First-principles data

With scalar-relativistic r2SCAN, we obtain for a pair of neutral B and C atoms in vacuum (lowest electronic state located, positive if the negative end points away from C) a dipole moment (1.2 Å apart) of -0.13 D.
Calculations on gaseous GeMe3Cl (name: chlorotrimethylgermane) with ωB97M-V without VV10//ωB97X-D3(BJ) yield a dipole moment of 2.87 D.
With PBE0-D3(BJ), we obtain for gaseous InH2(nPr) a dipole moment of 1.00 D, a HOMO energy of -7.07 eV, a computed HOMO-LUMO gap of 5.55 eV, a zero-point energy of 273.5 kJ/mol, a standard entropy at 298 K of 357 J/(mol K) and a harmonic wavenumber of the strongest infrared band of 1772 cm-1.
With scalar-relativistic r2SCAN, we obtain for an isolated pair of neutral Zr and Xe atoms (lowest electronic state found, positive if the Xe end is positive) a dipole moment (0.8 Å apart) of 2.11 D, a dipole moment (0.9 Å apart) of 3.08 D, a dipole moment (1 Å apart) of 2.77 D, a dipole moment (1.1 Å apart) of 2.39 D, a dipole moment (1.2 Å apart) of 1.68 D and a dipole moment (1.3 Å apart) of 1.08 D.